Calculated properties

A surface Zr atom (bonded to 6 O, and to Cl of the adsorbate; 1.6 Å below the adsorbate-free surface's top heavy atom) beside the adsorbed product of the step O-HfCl3* + H2O → O-HfCl2(OH)* + HCl (earlier: HfCl4 binds at O-H and loses Cl as HCl) on hydroxylated monoclinic ZrO2(-111), with 4.5 bridging OH per nm² (coverage 0.75 per nm²) was studied in PBEsol ΔSCF on r2SCAN+rVV10 geometries (remark: its lab check passed, but had no case like this; its calibration, in a metal, may not carry over; the product may have lower forms; less sure for a transition metal in a compound), where its Zr 3d5/2 XPS binding energy referred to the vacuum level of the surface before adsorption and calibrated to a single measured peak equals 185.63 eV.